[r2SCAN] amorphous In-Ga-Zn-O (In:Ga:Zn = 1:4:1), In atom (bonded to 6 O; 3.24 Å from the defect) at interstitial H (charge -1; as H on metal; nearest metals Ga at 1.5 Å, Ga at 2.6 Å, Ga at 2.6 Å, In at 2.9 Å and Zn at 3.2 Å) (remark: such values missed their lab check, which had only other elements; a learned potential made the glass; usually not the lowest form at this charge; includes a lasting rearrangement of the glass): quadrupole coupling C_Q of ¹¹⁵In = 180 MHz, field-gradient asymmetry η = 0.55
[LAK on r2SCAN geometries] indium zinc oxide (amorphous, 5 In per 1 Zn), In atom (bonded to 6 O at 2.09 to 2.50 Å), defect-free quenched configuration #6 (remark: such values missed their lab check, which had only other elements; a learned potential made the glass): quadrupole coupling C_Q of ¹¹⁵In = -240 MHz
[HSE06 on r2SCAN geometries] amorphous In-Ga-Zn-O (In:Ga:Zn = 3:1:1), In atom (bonded to 5 O; 3.75 Å from the defect) at interstitial H (charge +1; as a hydroxyl; nearest metals Ga at 2.4 Å, Zn at 2.4 Å, Zn at 2.7 Å, In at 3.0 Å and In at 3.2 Å) (remark: such values missed their lab check, which had only other elements; a learned potential made the glass): quadrupole coupling C_Q of ¹¹⁵In = -147 MHz
[LAK on r2SCAN geometries] amorphous In-Ga-Zn-O (In:Ga:Zn = 4:1:1), In atom (bonded to 6 O; 2.80 Å from the defect) at interstitial H (charge +1; as a hydroxyl; nearest metals In at 2.7 Å, Zn at 2.7 Å, Zn at 2.8 Å, In at 2.8 Å and In at 2.9 Å) (remark: such values missed their lab check, which had only other elements; a learned potential made the glass): quadrupole coupling C_Q of ¹¹⁵In = 167 MHz
[LAK on r2SCAN geometries] indium zinc oxide (amorphous, 1 In per 1 Zn), In atom (with a share of the trapped electrons; neighbours O at 2.13, 2.18, 2.18 and 2.31 Å; nearest metal In at 2.78 Å; 2.52 Å from the defect) at interstitial H (charge -1; as a hydroxyl; nearest metals In at 2.5 Å, In at 2.5 Å, In at 2.7 Å, Zn at 2.8 Å and In at 2.9 Å) (remark: such values missed their lab check, which had only other elements; a learned potential made the glass; it may ionize in a larger cell; metals trap two of the electrons, and in HSE06 such forms are almost never as stable as charge +1): quadrupole coupling C_Q of ¹¹⁵In = -253 MHz, field-gradient asymmetry η = 0.72
[LAK on r2SCAN geometries] indium gallium oxide (amorphous, 1 In per 2 Ga), In atom (bonded to 6 O at 2.10 to 2.50 Å), defect-free quenched configuration #6 (remark: such values missed their lab check, which had only other elements; a learned potential made the glass): quadrupole coupling C_Q of ¹¹⁵In = 173 MHz
[r2SCAN with semicore states] amorphous In-Ga-Zn-O (In:Ga:Zn = 10:1:1), In atom (bonded to 6 O at 2.11 to 2.28 Å), defect-free quenched configuration #6 (remark: such values missed their lab check, which had only other elements; a learned potential made the glass): quadrupole coupling C_Q of ¹¹⁵In = 182 MHz
[HSE06 on r2SCAN geometries] indium zinc oxide (amorphous, 2 In per 1 Zn), In atom (bonded to 6 O; 3.04 Å from the defect) at an O vacancy holding one H (charge -1; as H on metal; the missing O was bonded to 3 In; nearest metals In at 1.8 Å, In at 2.1 Å, In at 2.7 Å, In at 3.5 Å and In at 3.6 Å) (remark: such values missed their lab check, which had only other elements; a learned potential made the glass; it may ionize in a larger cell; metals trap two of the electrons, and in HSE06 such forms are almost never as stable as charge +1): quadrupole coupling C_Q of ¹¹⁵In = -259 MHz
[HSE06 on r2SCAN geometries] indium gallium oxide (amorphous, 2 In per 1 Ga), In atom (neighbours O at 2.05, 2.11, 2.18, 2.20, 2.26 and 2.58 Å; nearest metal Ga at 3.11 Å; 2.55 Å from the defect) at interstitial H (charge +1; as a hydroxyl; nearest metals In at 2.5 Å, In at 2.6 Å, Ga at 2.6 Å, In at 3.0 Å and In at 3.3 Å) (remark: such values missed their lab check, which had only other elements; a learned potential made the glass): quadrupole coupling C_Q of ¹¹⁵In = 132 MHz, field-gradient asymmetry η = 0.59
[LAK on r2SCAN geometries] amorphous In-Ga-Zn-O (In:Ga:Zn = 4:2:3), In atom (with a share of the trapped electrons; neighbours O at 2.10, 2.13, 2.16 and 2.24 Å; nearest metal In at 2.83 Å; 2.65 Å from the defect) at interstitial H (charge -1; as a hydroxyl; nearest metals Zn at 2.4 Å, In at 2.7 Å, In at 2.8 Å, In at 2.8 Å and Ga at 3.4 Å) (remark: such values missed their lab check, which had only other elements; a learned potential made the glass; it may ionize in a larger cell; metals trap two of the electrons, and in HSE06 such forms are almost never as stable as charge +1; includes a lasting rearrangement of the glass): quadrupole coupling C_Q of ¹¹⁵In = 361 MHz, field-gradient asymmetry η = 0.11
[LAK on r2SCAN geometries] amorphous In-Ga-Zn-O (In:Ga:Zn = 2:1:2), In atom (with a share of the trapped electrons; neighbours O at 2.08, 2.13, 2.13 and 2.32 Å; H at 2.36 Å; nearest metal Ga at 2.78 Å; 2.23 Å from the defect) at an O vacancy with one H 2.2 Å away (charge -1; as H on metal; the missing O was bonded to 3 In and 1 Ga; the metals nearest to the vacant site are Ga at 1.6 Å, In at 2.2 Å, In at 2.5 Å, In at 2.5 Å and Ga at 3.4 Å) (remark: such values missed their lab check, which had only other elements; a learned potential made the glass; it may ionize in a larger cell; metals trap two of the electrons, and in HSE06 such forms are almost never as stable as charge +1): quadrupole coupling C_Q of ¹¹⁵In = 197 MHz, field-gradient asymmetry η = 0.63
[LAK on r2SCAN geometries] amorphous In-Ga oxide (In:Ga = 1:1), In atom (bonded to 5 O; 3.00 Å from the defect) at an O vacancy holding two H (charge +2; as one H on metal and a hydroxyl; the missing O was bonded to 2 In and 1 Ga; nearest metals Ga at 1.8 Å, In at 2.3 Å, In at 2.9 Å, In at 3.7 Å and Ga at 3.7 Å) (remark: such values missed their lab check, which had only other elements; a learned potential made the glass): quadrupole coupling C_Q of ¹¹⁵In = -190 MHz
[LAK on r2SCAN geometries] amorphous In-Ga-Zn oxide (In:Ga:Zn = 2:1:3), In atom (bonded to 5 O at 2.11 to 2.32 Å), defect-free, quenched sample 6 (remark: such values missed their lab check, which had only other elements; a learned potential made the glass): quadrupole coupling C_Q of ¹¹⁵In = 195 MHz
[HSE06 on r2SCAN geometries] amorphous InGaZnO4 of low density (5.53 g/cm³), In atom (bonded to 5 O; 3.28 Å from the defect) at an O vacancy holding two H (charge 0; as two H on metals; the missing O was bonded to 3 In and 1 Ga; nearest metals Ga at 1.9 Å, In at 2.3 Å, In at 2.4 Å, In at 2.8 Å and Zn at 3.3 Å) (remark: such values missed their lab check, which had only other elements; a learned potential made the glass; includes a lasting rearrangement of the glass): quadrupole coupling C_Q of ¹¹⁵In = 178 MHz
[LAK on r2SCAN geometries] amorphous In-Zn oxide (In:Zn = 1:3), In atom (bonded to 5 O; 2.85 Å from the defect) at interstitial H (charge +1; as a hydroxyl; nearest metals Zn at 2.4 Å, Zn at 2.5 Å, In at 2.6 Å, In at 2.9 Å and Zn at 2.9 Å) (remark: such values missed their lab check, which had only other elements; a learned potential made the glass; includes a lasting rearrangement of the glass): quadrupole coupling C_Q of ¹¹⁵In = 244 MHz
[r2SCAN with semicore states] In2O3 (amorphous), In atom (bonded to 5 O at 2.00 to 2.26 Å), defect-free quenched configuration #6 (remark: such values missed their lab check, which had only other elements; a learned potential made the glass): quadrupole coupling C_Q of ¹¹⁵In = 234 MHz
[HSE06 on r2SCAN geometries] indium gallium oxide (amorphous, 3 In per 1 Ga), In atom (bonded to 6 O; 3.60 Å from the defect) at interstitial H (charge +1; as a hydroxyl; nearest metals In at 2.6 Å, In at 2.6 Å, In at 2.6 Å, In at 2.8 Å and In at 3.2 Å) (remark: such values missed their lab check, which had only other elements; a learned potential made the glass; includes a lasting rearrangement of the glass): quadrupole coupling C_Q of ¹¹⁵In = 251 MHz
[LAK on r2SCAN geometries] amorphous In-Ga-Zn oxide (In:Ga:Zn = 5:1:3), In atom (bonded to 6 O at 2.10 to 2.47 Å), defect-free, quenched sample 6 (remark: such values missed their lab check, which had only other elements; a learned potential made the glass): quadrupole coupling C_Q of ¹¹⁵In = 213 MHz
[LAK on r2SCAN geometries] amorphous In-Ga-Zn-O (In:Ga:Zn = 3:1:2), In atom (bonded to 6 O; 3.91 Å from the defect) at an O vacancy (charge +2; the missing O was bonded to 2 In, 1 Ga and 1 Zn; nearest metals In at 2.0 Å, Ga at 2.1 Å, In at 2.6 Å, Zn at 2.8 Å and Zn at 3.2 Å) (remark: such values missed their lab check, which had only other elements; a learned potential made the glass; includes a lasting rearrangement of the glass): quadrupole coupling C_Q of ¹¹⁵In = 119 MHz
[r2SCAN] indium zinc oxide (amorphous, 1 In per 5 Zn), In atom (bonded to 5 O; 3.17 Å from the defect) at interstitial H (charge +1; as a hydroxyl; nearest metals Zn at 2.3 Å, Zn at 2.4 Å, Zn at 2.5 Å, Zn at 2.6 Å and Zn at 3.1 Å) (remark: such values missed their lab check, which had only other elements; a learned potential made the glass): quadrupole coupling C_Q of ¹¹⁵In = -172 MHz, field-gradient asymmetry η = 0.51
[HSE06 on r2SCAN geometries] amorphous In-Ga-Zn-O (In:Ga:Zn = 2:3:1), In atom (bonded to 5 O; to 6 O without the defect; 2.62 Å from the defect) at an O vacancy (charge 0; the missing O was bonded to 1 In and 2 Ga; nearest metals Ga at 1.7 Å, Ga at 1.8 Å, In at 2.6 Å, In at 3.2 Å and Zn at 3.5 Å) (remark: such values missed their lab check, which had only other elements; a learned potential made the glass): quadrupole coupling C_Q of ¹¹⁵In = 360 MHz
[LAK on r2SCAN geometries] amorphous In-Ga-Zn-O (In:Ga:Zn = 3:2:1), In atom (bonded to 6 O; 3.63 Å from the defect) at an O vacancy (charge 0; the missing O was bonded to 2 In and 1 Ga; nearest metals In at 1.5 Å, In at 1.8 Å, Ga at 2.2 Å, In at 3.6 Å and Ga at 3.7 Å) (remark: such values missed their lab check, which had only other elements; a learned potential made the glass; the structure isn't a minimum in HSE06): quadrupole coupling C_Q of ¹¹⁵In = -192 MHz